Calculated properties

We ran scalar-relativistic PBE0 on the technetium–rhenium neutral-atom pair in isolation (lowest electronic state found, relative to the separate atoms) (remark: not checked against measurements) and found that its pair potential V(r) at r = 0.8 Å is 640.3 eV, its pair potential V(r) at r = 0.9 Å is 375.3 eV and its pair potential V(r) at r = 1 Å is 222.0 eV.
We ran rev-vdW-DF2 on the band of the rock of CH3 bonded to two Rh (the higher in wavenumber of 2 such; one mode per cell) at the reacting site after the step AlMe3 → AlMe2* + Me* on Rh(111) (clean) (1.0 nm² cell) (remark: not checked against measurements; the product may have lower forms) and found that its surface-normal component of the infrared intensity per cell is 0.0 km/mol.
We ran DFT (r2SCAN) on a free-standing 0.48 nm diameter [100] nanowire of OsAl (Pm-3m) (4 atoms per repeat, as Al2Os2, 300 K, current along the wire) (remark: not checked against measurements; a lower magnetic state may have been missed) and found that its Sharvin conductance at a Fermi-level offset of -0.2 eV is 5.23 G₀, its Sharvin conductance at a Fermi-level offset of -0.1 eV is 4.19 G₀, its Sharvin conductance at a Fermi-level offset of +0.1 eV is 3.99 G₀ and its Sharvin conductance at a Fermi-level offset of +0.2 eV is 3.75 G₀.
We ran DFT (r2SCAN) on the C<sub>O</sub>–La<sub>Hf</sub> complex in monoclinic hafnium(IV) oxide (in its lowest form at each charge) (remark: not checked against measurements) and found that its lowest principal value of the defect elastic dipole, q = -1, Fermi energy at the valence-band maximum (expansion positive) is 18.5 eV, its intermediate principal component of the defect elastic dipole in charge state -1, Fermi energy at the valence-band maximum, positive for a defect that expands the host is 21.7 eV and its P<sub>max</sub>(q = -1, E<sub>F</sub> = E<sub>VBM</sub>), largest eigenvalue of the elastic dipole tensor (positive = expansion) is 30.8 eV.